Computed values

HSE06 run on m-ZrO₂, (F_O–N_O) defect complex (remark: shallow levels aren't counted) finished: minimum stable charge = -1 e
r2SCAN run on Gd3BiO3 (C2/m), neutral O vacancy, site 4i at 0.34 0 0.99, O-rich finished: formation enthalpy = 6.53 eV
r2SCAN run on TmCo₂B₂C (1 1 2) surface (I4/mmm, no. 139), B-terminated, with TmCo₂C beneath finished: out-of-plane displacement of outer boron atoms (positive away from the slab centre) = -0.19 angstrom
r2SCAN with HSE06 band edges run on Cu2AlBSe4 (I-4), Si on Al's site, in the growth that favours it most finished: formation energy at the VBM for charge state +1 = 0.19 eV, formation energy at the VBM for charge state 0 = 1.99 eV, formation energy at the VBM for charge state -1 = 3.47 eV, formation energy at the VBM for charge state -2 = 6.28 eV, formation energy at the VBM for charge state -3 = 8.59 eV
r2SCAN run on monoclinic LaTaO4 (P21/c), (001) surface, ending in O over La finished: E_surf = 1.08 J m⁻²
r2SCAN+rVV10 with HSE06 band edges run on Pb₂Ti₃O₈ (C2/m, no. 12), point defect Pbᵢ (remark: further charges may be stable) finished: zero-phonon line energy E_ZPL for capture of a hole by the defect with charge +1 = 1.71 eV, reorganization energy for hole capture by the q = +1 defect = 0.55 eV, ⟨ħω⟩ (h⁺ capture, initial q = +1) = 44 meV, ΔEb (classical, nonradiative hole capture, q = +1) = 0.62 eV, photoluminescence peak energy for radiative recombination of a valence-band hole with the defect in charge state +1 = 1.16 eV, 300 K emission peak width (FWHM) for capture of a VBM hole by the +1 charge state = 0.44 eV
r2SCAN with HSE06 band edges run on La₂GaN₃ (C2/c, no. 15), point defect La_Ga finished: number of unpaired electrons in the +2 charge state = 0.00, number of unpaired electrons in the +1 charge state = 1, number of unpaired electrons in the 0 charge state = 0.00, number of unpaired electrons in the -2 charge state = 0.00
HSE06 run on CeS3 (Cmcm) finished: computed single-layer band gap = 1.70 eV
r2SCAN run on U₄Tc₇Si₆ (1 1 0) surface (Im3̄m, no. 229), terminated by half a layer of Tc, with 2 Si beneath finished: workfunction = 4.27 eV
r2SCAN run on cubic BaSnO3 (Pm-3m), (100) surface, ending in BaO over SnO2, from the bulk band edges finished: ionisation energy = 3.99 eV [measured: BaSnO3 (Pm-3m): ionisation energy = 7.01 eV]
r2SCAN+rVV10 with HSE06 band edges run on Mg₂Al₂S₅ (P3̄m1, no. 164), point defect Li_Mg, in the growth that favours it most finished: formation energy at the VBM for charge state +1 = 1.24 eV, formation energy at the VBM for charge state 0 = 1.28 eV, formation energy at the VBM for charge state -1 = 1.96 eV
HSE06 run on rhombohedral BS, point defect O_S finished: (0/-) charge transition level above the VBM = 2.42 eV, (0/-) charge transition level below the CBM = 0.54 eV
r2SCAN+U run on CaCo₃(P₂O₇)₂ (1 0 0) surface (P2₁/c, no. 14), terminated by O (out of PO), with half a layer of Ca, P (out of PO) and O beneath finished: magnetic moment within the atomic spheres of the uppermost Co atoms = 2.56 μ_B
HSE06 run on InGa₇O₁₂ (0 1 1̄) surface (P1̄, no. 2), terminated by 4 Ga, with O beneath, from the bulk band edges finished: ionisation energy = 9.10 eV
r2SCAN with HSE06 band edges run on half-Heusler ScNiBi (F-43m), C on Bi's site, in the growth that favours it most finished: defect formation energy at mid-gap = 3.97 eV
HSE06 run on wurtzite GaN (P63mc), B on Ga's site next to Sc on Ga's site finished: E_bind (p-type limit, EF = Ev, positive = bound) = 0.46 eV, E_bind (EF = Ev + Eg/2, positive = bound) = 0.13 eV, E_bind (n-type limit, EF = Ec, positive = bound) = 0.13 eV, E_bind (neutral defects, positive = bound) = 0.13 eV